Simulation summary

| crystal | symmetry | system | method | remark | substitutional energy [eV] |
|---|---|---|---|---|---|
| hexagonal Ga₂S₃ | - | germanium on the sulfur site (site 3 of 3), 1 in 18 | DFT (LDA) | doubtful: it includes the strain energy of another functional's geometry | 2.00 |
| Ta₄WTe₁₀ | Cm | bismuth on the tellurium site (site 5 of 10), 1 in 30 | DFT-HSE06 | doubtful: it includes the strain energy of another functional's geometry | 1.56 |
| B20 NiSi | P2₁3 | manganese on the silicon site, 1 in 16 | DFT-r2SCAN | - | -1.03 |
| TaPd | P4/nmm | In substituting for Pd, 1 in 16 | DFT-r2SCAN | - | 1.33 |
| Pb₆S₅Se | Pmmm | phosphorus on the sulfur site (site 3 of 3), 1 in 10 | DFT-HSE06 | doubtful: it includes the strain energy of another functional's geometry | 2.07 |
| NaHS | R3m | P substituting for S, 1 in 12 | PET-OMat-S (machine-learned potential) | - | 2.51 |
| 6H-ZnS | - | rhodium on the zinc site (site 2 of 3), 1 in 18 | DFT (LDA) | doubtful: it includes the strain energy of another functional's geometry | 3.08 |
| CrAu₆In | P4/mmm | cobalt on the chromium site, 1 in 4 | optB88-vdW | not the ground state; doubtful: it includes the strain energy of another functional's geometry | 0.69 |